Simulation summary

At the GGA-PBE level, fluorite calcium difluoride shows a crystal density of 3.10 g/cm3 and an energy of cohesion of 5.33 eV atom⁻¹. Experiment gives CaF2 (Fm-3m) a density of 3.18 g/cm³ (natural) and a cohesive energy of 1549 kJ/mol (atomization energy of the solid, per formula unit).
According to r²SCAN, RbNa3GeO3 (space group P2_1) has a crystal density of 2.91 g/cm3, a formation energy with respect to competing phases of 91 meV per atom and an energy of cohesion of 3.55 eV atom⁻¹.